DFT results

At the PBE+D3(BJ) level, Ga4 Se3 Te1 in P3m1, No. 156 (+1.2% [11-20] uniaxial strain) shows a lattice parameter a of 3.861 angstrom, a lattice constant c of 16.07 angstrom, a ρ of 5.112 g cm⁻³, a mean nearest-neighbour (NN) spacing of 2.492 angstrom, a distance from gallium to the closest atom in its first coordination shell of 2.445 angstrom and a first-shell Ga bond distance (max.) of 2.627 angstrom.

According to rev-vdW-DF2, Ga3 In1 N3 Sb1 in P3m1, No. 156 (-1% biaxial strain parallel to (0001)) has a lattice parameter a of 3.170 angstrom, a lattice constant c of 14.44 angstrom, a ρ of 6.445 g cm⁻³, a mean nearest-neighbour (NN) spacing of 2.079 angstrom, a distance from indium to the closest atom in its first coordination shell of 2.243 angstrom and a first-shell In bond distance (max.) of 2.243 angstrom.